In2AlNAs2 in P3m1 by DFT (PBEsol) → lowest optical phonon frequency at Γ (imaginary shown as negative) 45.16 cm⁻¹
HfSe2 in Pnma by DFT (PBEsol) → lowest optical phonon frequency at Γ (imaginary shown as negative) 33.23 cm⁻¹
tetragonal Cu2IrTa in I4/mmm by PET-MAD-S 1.6 (machine-learned potential) → lowest optical phonon frequency at Γ (imaginary shown as negative) 119.6 cm⁻¹
Rb2CdF2I2 in I4/mmm, -1.5% biaxial strain in the (001) plane, other dimensions held by DFT (PBEsol) → lowest optical phonon frequency at Γ (imaginary shown as negative) 37.54 cm⁻¹, average electronic part of the relative permittivity 3.493, directionally averaged long-wavelength refractive index 1.869, n_e − n_o 0.158
monoclinic In2TlCsBr4 in P2/m by AM05 → lowest optical phonon frequency at Γ (imaginary shown as negative) -26.57 cm⁻¹
cubic Cr2Ta in Fd-3m, +2% uniaxial strain along [111], other dimensions held by r2SCAN meta-GGA → lowest optical phonon frequency at Γ (imaginary shown as negative) 145.7 cm⁻¹
orthorhombic ThSeF2 in Pmmn, on the lattice of ThSF2 by r2SCAN meta-GGA → lowest optical phonon frequency at Γ (imaginary shown as negative) 81.05 cm⁻¹
tetragonal PbRbI3 in I4/mcm by DFT-LDA → lowest optical phonon frequency at Γ (imaginary shown as negative) -26.18 cm⁻¹
monoclinic CaClI in C2/m, +3% uniaxial strain along [001] by rVV10 → lowest optical phonon frequency at Γ (imaginary shown as negative) 40.53 cm⁻¹
stannite-type SnCdCu2S4, +1.2% uniaxial strain along [100] by DFT (PBEsol) → lowest optical phonon frequency at Γ (imaginary shown as negative) 58.71 cm⁻¹
orthorhombic NbRb2SeBr3F2 in Fmm2 by r2SCAN meta-GGA → lowest optical phonon frequency at Γ (imaginary shown as negative) -26.42 cm⁻¹, average electronic part of the relative permittivity 3.115, directionally averaged long-wavelength refractive index 1.765
cubic Hf3MgAs4 in Pm-3m by HSE06 hybrid DFT → lowest optical phonon frequency at Γ (imaginary shown as negative) 43.55 cm⁻¹
orthorhombic Al3B2P5 in Imm2 by r2SCAN meta-GGA → lowest optical phonon frequency at Γ (imaginary shown as negative) 121.9 cm⁻¹, lattice thermal conductivity at room temperature, averaged over x, y and z 44.88 W/mK, Tr(κ_L)/3 at room temperature with zero isotopic mass variance 45.29 W/mK
tetragonal AlIn4PSb4 in I-4m2 by DFT (PBEsol) → lowest optical phonon frequency at Γ (imaginary shown as negative) 34.08 cm⁻¹, lattice thermal conductivity at room temperature, averaged over x, y and z 9.076 W/mK, κ_ph(300 K) perpendicular to the c axis 10.44 W/mK, Tr(κ_L)/3 at room temperature with zero isotopic mass variance 9.118 W/mK
monoclinic Al7Pt in P2/m by DFT (PBEsol) → lowest optical phonon frequency at Γ (imaginary shown as negative) 73.97 cm⁻¹, EPC constant λ 0.545, electron mean free path at room temperature 10.09 nm
tetragonal YOF in P4/nmm, +4.5% shear strain between [110] and [001] by r2SCAN meta-GGA → lowest optical phonon frequency at Γ (imaginary shown as negative) 128.8 cm⁻¹, average electronic part of the relative permittivity 3.205, directionally averaged long-wavelength refractive index 1.790; vs experiment: unstrained YOF (tetragonal, P4/nmm): refractive index = 1.728 (at 589 nm, middle principal value)